DFT results

Crystal	Symmetry	Theory	Remark	Result
iron cobalt boride FeCo<sub>3</sub>B<sub>2</sub>	Fmm2	r2SCAN	doubtful: the cell and its end members may not have kept one structure	energy of mixing from Fe2B and Co2B in the I4/mcm structure -20.57 meV/atom
intermetallic Ti<sub>4</sub>WCu<sub>3</sub>	P4/mmm	AM05	-	calculated band gap 0.00 eV